Bi4As2S3 in P-3m1 by r2SCAN+rVV10 → harmonic mean of the directional hole effective masses 0.257 mₑ